{"formula": "H_i near the a-HfO2/a-SiO2 interface", "case": "d = 0.1 Å from interface 1 into a-HfO2, bonding: 1 O (q = +1), 1 Si (q = -1)", "xc": "HISS", "remark": "one site in one model; includes a wider rearrangement of the stack; not converged with the cell's size; the same calculation in HSE06 missed its lab check", "transition level above valence band of amorphous HfO2 (+1/-1) [eV]": 4.14}